With LAK ΔSCF on r2SCAN geometries, we obtain for an O atom (of a hydroxyl; neighbours Ga at 1.92 Å (which has 5 O), Zn at 1.98 Å (5 O); H at 0.983 Å; 0.98 Å from the defect) at interstitial H (charge -1; as a hydroxyl; nearest metals Ga at 2.4 Å, Ga at 2.4 Å, Zn at 2.6 Å, Zn at 3.1 Å and Zn at 3.1 Å) in amorphous InGaZnO₄ (remark: a learned potential made the glass; metals trap two of the electrons, and in HSE06 such forms are almost never as stable as charge +1; includes a lasting rearrangement of the glass; without the cell's charged background, about 0.2 eV higher per unit of positive charge) an E_B(O 1s) − ⟨E_B(O 1s, defect-free film)⟩ of 0.42 eV.